Task: estimate the r²SCAN+rVV10 result for CaCeAg$_{2}$Cl$_{8}$ (calcium cerium silver chloride) [#10].
Answer: mean atoms-in-molecules (AIM) basin volume for Ag 19.1 Å^3, mean atoms-in-molecules (AIM) basin volume for Ca 13.2 Å^3, mean atoms-in-molecules (AIM) basin volume for Ce 18.0 Å^3 and mean atoms-in-molecules (AIM) basin volume for Cl 30.8 Å^3

Q: What does r²SCAN+rVV10 give for CsLaHgS$_{3}$ (cesium lanthanum mercury sulfide) [#63]?
A: The mean atoms-in-molecules (AIM) basin volume for Cs is 37.8 Å^3, the mean atoms-in-molecules (AIM) basin volume for La is 20.9 Å^3, the mean atoms-in-molecules (AIM) basin volume for Hg is 23.4 Å^3 and the mean atoms-in-molecules (AIM) basin volume for S is 33.1 Å^3.

Task: estimate the r2SCAN meta-GGA result for CaTi$_{4}$(AsO$_{4}$)$_{6}$ [#148].
Answer: mean atoms-in-molecules (AIM) basin volume for Ca 13.3 Å^3, mean atoms-in-molecules (AIM) basin volume for Ti 6.8 Å^3, mean atoms-in-molecules (AIM) basin volume for As 7.6 Å^3 and mean atoms-in-molecules (AIM) basin volume for O 16.0 Å^3

Task: estimate the r2SCAN meta-GGA result for the Y-Au-Al compound YAu$_{6}$Al [#12].
Answer: mean atoms-in-molecules (AIM) basin volume for Y 13.5 Å^3, mean atoms-in-molecules (AIM) basin volume for Au 20.9 Å^3 and mean atoms-in-molecules (AIM) basin volume for Al 7.5 Å^3